Calculated properties

| Formula | Symmetry | System | Theory | Remark | Result |
|---|---|---|---|---|---|
| reaction RuCp2* + H* → Ru(Cp)* + CpH* on Ru(10-15) | - | - | harmonic transition-state theory on rev-vdW-DF2 | this method missed its lab check on barriers; an adsorbate's ring lies on the surface, and has nearly left its metal; only an estimate, as no saddle converged | common logarithm of the rate constant of the back reaction in s⁻¹ per site, at 300 °C and unit coverages -7.9 |
| HI* + O* → OH* + I* on Mo5Si3 (110), Si-terminated surface | - | - | r2SCAN+rVV10//rev-vdW-DF2 | the same calculation in rev-vdW-DF2 missed its lab check | activation energy relative to the separately adsorbed reactants 0.26 eV |
| bare wurtzite ZnO(10-10) | - | ordered monolayer of the alcohol C18H38O (R-OH → RO* + H*, R = octadecyl, H* on a surface anion) | r2SCAN+rVV10 on rev-vdW-DF2 geometries | this kind of calculation missed its lab check; at one density or more, protons moved, so the layer isn't quite the equation's product | packing density with the lowest energy per molecule among 2.98, 3.98 and 4.47 4.47 molecules/nm² |
| (Mg + Sb)-doped rutile TiO2 (12-f.u. cell, Ti sites substituted with 2 Mg and 4 Sb) | - | lowest arrangement found, stress-free, space group Pmmn | r2SCAN+rVV10 | not checked against measurements | O contribution to the valence band maximum 0.99; Ti weight at the conduction band minimum (CBM) 0.78; O weight at the conduction band minimum (CBM) 0.12; Sb weight at the conduction band minimum (CBM) 0.09 |
| vapor-phase conversion of SiH3F and BH3 into SiH4 and BH2F by exchange of ligands | - | - | PW6B95-D3(BJ)//ωB97X-D3(BJ) | not checked against measurements | ΔH‡(298 K) relative to separated reactants on the singlet surface 34.4 kJ/mol |
| ZB GaN containing 37.5% magnesium and 12.5% tungsten (cation basis) | - | stress-free, one quasi-random Ga24Mg18W6N48 cell | HSE06 on r2SCAN+rVV10 geometries | not checked against measurements | valence-band maximum relative to that of the wurtzite phase, aligned at the anions -0.16 eV; ΔCBM vs. wurtzite, anion alignment 0.58 eV |
| interstitial H in a-HfO2/a-SiO2 with 1.7 per nm² of excess O, between TiN(001) electrodes | - | 8.5 Å from the electrode's outer plane at interface 1 (with the amorphous HfO2) and 3.7 Å from the boundary between the oxides, in the amorphous HfO2, 8.6×10¹³ per cm² | HSE06 | one site in one model | charge state adopted at the electrode's Fermi energy -1 e; number of electrons transferred from the defect to the electrode (Bader) -0.41; distance from the H atom to its nearest bonded neighbour, Hf 1.880 Å; Bader partial charge of H -0.53 e |
| defect complex of C_O and H near the interface of amorphous Al2O3 on amorphous In3GaZn2O8 | - | 2.3 Å into the amorphous In3GaZn2O8 from interface 1 | TASK | one site in one model; one charge is only metastable; includes a wider rearrangement of the stack; its depth differs with its charge; the same calculation in HSE06 missed its lab check | trap energy E_T − E_V for the +3/+2 transition, with respect to the a-In3GaZn2O8 valence band 3.35 eV |
| (2×1)-reconstructed Si(100) surface with each dimer atom capped by a single H | - | band of the symmetric C-H stretch of CH3 bonded to C (4 modes per cell) at the reacting site after the step Si-H* + Ir(acac)3 → Si-Ir(acac)2* + Hacac, 1.2 nm² cell | rev-vdW-DF2 | the product may have lower forms | average interatomic distance in the bonds that stretch 1.102 Å |
| tantalum phosphide (TaP) | I4_1md, tetragonal | freestanding 1.14 nm (001) film, 8 atomic layers, unlike faces with the top one Ta-terminated, with 9 F atoms/nm² adsorbed in an ordered layer on the top face | RPBE on rescaled r2SCAN geometries | not checked against measurements | surface binding energy per adsorbed F atom with respect to ½ F2 (negative if favourable, not ZPE-corrected) -4.60 eV |
| Si DB with three O nearest neighbours near the Si(001)/SiO2 interface (model #2) | - | 2.6 Å into the amorphous SiO2 from interface 1, total charge 0, reaction: Si• + H2S → Si-SH + H | r2SCAN + harmonic transition-state theory | one path at one site in one model; the bonds that change differ from those named; the released atom ends up bonded, not free; only H's modes are counted; no tunnelling; not checked against measurements | factor by which the reverse reaction is faster with hydrogen than with deuterium at 125 °C 3.2; factor by which the reverse reaction is faster with hydrogen than with deuterium at 400 °C 2.4 |
| gas-phase dissociation Nb(O)Et3 → NbEt3 + O | - | - | B2GP-PLYP-D3(BJ)//ωB97X-D3(BJ) | not checked against measurements | BDE at 0 K 8.11 eV |
| amorphous In-Ga-Zn oxide (In:Ga:Zn = 4:1:1) | - | In atom (bonded to 6 O; 3.75 Å from the defect) at an O vacancy (charge +2; the missing O was bonded to 2 In and 1 Ga; nearest metals Ga at 2.2 Å, In at 2.3 Å, In at 2.4 Å, Zn at 3.0 Å and In at 3.0 Å) | LAK on r2SCAN geometries | such values missed their lab check, which had only other elements; a learned potential made the glass; includes a lasting rearrangement of the glass; the sign means little, as η is near 1 | ¹¹⁵In quadrupolar coupling constant C_Q 182 MHz |
| polar orthorhombic Hf0.5Zr0.5O2(001) thin film (space group Pca2_1) with silicon-terminated CoSi2(001) top and bottom electrodes shorted together | - | 8 cation planes thick, ordered alloy, fluorite-type CoSi2 strained to fit the film, abrupt single-domain model, polarization counted from cubic fluorite, with 1/2 O removed for each outermost cation at its top interface, polarized toward the top interface | LDA on r2SCAN+rVV10 geometries | not checked against measurements; the electrode is strained by up to 5.1% | electric field across the film thickness (negative when opposing the polarisation) -0.7 MV/cm |
| CH3OH* → CH3* + OH* on PF3-precovered Mo(110) (3.6 PF3/nm²) | - | 1.12 nm² cell | harmonic transition-state theory on r2SCAN+rVV10//rev-vdW-DF2 | the same calculation in rev-vdW-DF2 missed its lab check on clean surfaces' barriers; any barrier to entering the layer is left out | log₁₀ of the reaction probability per gas-surface collision at 300 °C, without blocking by the layer -1.3 |
| wurtzite AlN | P6_3mc, hexagonal | Hf-C pair (Hf_{Al}–C_{N}), charge -1, spin 1/2, about Cs symmetry, nucleus: Al with 4 N at 1.90 to 1.94 Å, 2.95 Å from the atom with the most spin, mean of 2 alike | r2SCAN on HSE06 geometries | the isotropic part lacks core polarization | a_iso(²⁷Al) 22.3 MHz; axial part b of the aluminum-27 hyperfine interaction (A∥ = A_iso + 2b) 10.1 MHz |
| amorphous Ga-Zn-O with Ga:Zn = 5:1 | - | O atom (bonded to 3 Ga; 3.11 Å from the defect) at an O vacancy holding one H (charge +1; as H on metal; the missing O was bonded to 3 Ga; nearest metals Ga at 1.8 Å, Ga at 2.1 Å, Ga at 2.9 Å, Ga at 3.1 Å and Ga at 3.7 Å) | LAK on r2SCAN geometries | such values missed their lab check; a learned potential made the glass; includes a lasting rearrangement of the glass | ¹⁷O quadrupole coupling constant (C_Q) 4.81 MHz |
| ZrSiO4 | I41/amd | vacancy of O next to interstitial H, charge 0, spin 1/2, about Cs symmetry, nucleus: O with 1 Si at 1.63 Å and 2 Zr at 2.09 to 2.27 Å, 5.83 Å from the atom with the most spin | r2SCAN on HSE06 geometries | this charge is never the stable one; in a test radical the isotropic part was over 25% off the all-electron value | ¹⁷O Fermi contact term -12.8 MHz; A_dip(¹⁷O) (A∥ = A_iso + 2A_dip) -0.80 MHz |
| polar orthorhombic (Pca21) HfO2 with Al on 6.25% of the cation sites and Nb on 6.25% of the cation sites | - | (001) film at 0% biaxial strain, one quasi-random Hf28Al2Nb2O64 cell, uniform polarization reversal through the tetragonal structure | PBEsol | not checked against measurements; the tetragonal structure is distorted | polarisation switching barrier 51.6 meV per formula unit; energy of the switched state referenced to the as-built state, dopants staying on the same sites 3.2 meV per formula unit; spontaneous polarization P_s (half the switched charge along c) 49.8 μC/cm² |
| Ta4N5 | I4/m | C migration by the interstitial mechanism, on the way C takes a site of N and pushes that atom out, at the highest saddle for diffusion along [001], C next to 1 N | r²SCAN | - | shortest carbon-nitrogen distance 1.37 Å; C offset from the nearest ideal N position 1.40 Å; C jump distance 0.71 Å |
| MFM capacitor at V = 0 (film: Pca21 ZrO2 (111), both electrodes: Ru (0001)) | - | 6 cation planes thick, hcp Ru strained to fit the film, abrupt single-domain model, polarization counted from cubic fluorite, with 1/2 H added for each outermost cation at its top interface, polarized toward the top interface | TASK on r2SCAN+rVV10 geometries | not checked against measurements | top-contact Schottky barrier for electrons minus that of the stoichiometric contact -0.13 eV |
| Ti at the Σ13 (510)[001] symmetric tilt grain boundary in fcc Al | - | substituting for Al 2.1 Å from the boundary plane, one solute atom per 1.22 nm² | r²SCAN | this method missed its lab check; may depend on the cell's size | impurity segregation energy with respect to the substitutional position in bulk Al (negative = attractive) 0.12 eV |
| H3O⁺-assisted cleavage of the Si–N bond of Si(OH)3-N(SiH3)2 (a Si3N4 model cluster) by H3PO4 in water | - | 3 further explicit waters, etchant at 1 mol/L, its parts already together, associative path | LC-ωPBE-D3(BJ)/SMD//B3LYP-D4 | this method missed its lab check; the change with temperature is unreliable; ωB97M-V's Si-N barriers are far below those from measured etch rates | lg(k/s⁻¹) per bond from Eyring theory at 80 °C and c(preassociated etchant) = 1 mol/L 2.0; lg(k/s⁻¹) per bond from Eyring theory at 160 °C and c(preassociated etchant) = 1 mol/L 2.0 |
| rutile SnO2 | P4_2/mnm, tetragonal | N-Al pair (N_{O}–Al_{Sn}), charge +4, C1 symmetry, local vibrational mode: the 3rd highest of 6 found about its light atoms, mainly a stretch of O-Al | RPBE at r2SCAN's lattice | its lab check passed, but had no case like this; the defect has a further local mode, which wasn't calculated | vibrational frequency in the harmonic approximation 835 cm⁻¹ |
| amorphous HfO2 with 6.7 OH per nm² | - | band of the Hf-Cl stretch of Cl bonded to Hf (mixed with the antisymmetric Hf-O stretch of OH bonded to two Hf; the higher in wavenumber of 2 such; one mode per cell) at the reacting site after the step O-HfCl3* + H2O → O-HfCl2(OH)* + HCl (earlier: HfCl4 binds at O-H and loses Cl as HCl), 1.2 nm² cell | r2SCAN+rVV10 | not checked against measurements; one small patch, and a learned potential made the glass; the product may have lower forms; less sure, as it couples to atoms that were held | surface-normal component of the infrared intensity per cell 20 km/mol |
| AuAl2 intermetallic | Fm-3m, cubic | freestanding 1.1 nm (100) film, 7 atomic layers, both faces Al-terminated | r²SCAN | - | electronic density of states at the Fermi energy, N(E_F) 0.348 states/(eV atom) |
| bare Cu(110) substrate | - | ordered monolayer of the amine C8H19N (R-NH2 → RNH2*, R = octyl), 4.46 molecules per nm², 2 per cell | r2SCAN+rVV10 on rev-vdW-DF2 geometries | not checked against measurements; a thicker slab binds a little more weakly | reaction energy per molecule relative to the uncoated surface and gas-phase molecules (negative = favorable) -1.52 eV |
| BP (F-43m) with 6.25% of the P atoms replaced by S (2.7×10²¹ cm⁻³) | - | periodic array of neutral dopants, at the undoped r2SCAN lattice, no spin-orbit coupling | r²SCAN | not checked against measurements | Fermi level relative to the conduction band minimum 0.446 eV |
| zinc indium gallium oxide (ZnInGaO4) | R3m, rhombohedral | Si dopant on an O site (Si_{O}), ordered model, (1 Zn + 3 In)-coordinated O site, charge +4, Si relaxed off the site, like an interstitial beside a vacancy, no free-carrier scattering, averaged over directions | PBEsol (partly with r2SCAN force constants) + T-matrix and Boltzmann transport | the same calculation in r2SCAN missed its lab check on dopants that give free carriers; the defect's scattering is probably a little low; rough, as it's largely extrapolated to long waves; the real, disordered material conducts heat much less well; rough, as an atom is too loosely held to be harmonic | 300 K lattice thermal conductivity at a defect density of 1E21 cm-3 4.46 W/(m·K) |
| hydroxylated β-Ga2O3(010) facet with 5.8 terminal OH and 5.8 bridging OH per square nanometre | - | reaction O-H* + SiH2Cl2 → O-SiH2Cl* + HCl (first ligand exchange), 1.37 nm² cell | r2SCAN+rVV10 | not checked against measurements; other bonds change too | ΔE_rxn (separated reactants → separated products) -0.21 eV; reaction energy ΔE from non-interacting reactants to adsorbed products, desorption not included -0.59 eV; ΔE for desorption of the volatile product 0.38 eV |
| a-In–Ga–Zn–O with cation ratio In:Ga:Zn = 3:2:1 | - | O atom (bonded to 1 In, 1 Ga and 1 Zn; 2.97 Å from the defect) at an O vacancy (charge 0; the missing O was bonded to 2 In, 1 Ga and 1 Zn; nearest metals Zn at 1.5 Å, Ga at 1.7 Å, In at 2.2 Å, In at 2.7 Å and In at 3.2 Å) | r²SCAN | not checked against measurements; a learned potential made the glass; with the core hole its sign may differ | ΔE_B(O 1s, initial state) with respect to the pristine-film O average 0.25 eV; ΔE_B(O 1s, initial state) with respect to the same site in the defect-free cell -0.05 eV |
| breaking of the Hf-O bond in a cluster model of HfO2, HfF3-OHf(OH)3, on reaction with H3PO4 in the aqueous phase | - | 3 further explicit waters, etchant at 1 mol/L, a path on which the metal first binds the new group | LC-ωPBE-D3(BJ)/SMD//B3LYP-D4 | this method missed its lab check; includes the metal's uptake of water; the metal may hold too few waters; forms with a further bridge, which can be much lower, were left out | ΔG(separated reactants → reactant complex) at 25 °C -108.4 kJ/mol; ΔG of the first intermediate (bond unbroken, new non-aqua ligand on the metal) vs. separated reactants at 25 °C -152.9 kJ/mol; G(TS2) − G(separated reactants) for H transfer at 25 °C -138.4 kJ/mol; ΔG of the second intermediate vs. separated reactants (bond intact, new ligand other than H2O on the metal, 25 °C) -165.4 kJ/mol; relative Gibbs energy of TS3 (Hf-O scission, 25 °C, separated reactants = 0) -113.5 kJ/mol; free energy of the product complex with respect to the isolated reactants at 25 °C -125.5 kJ/mol |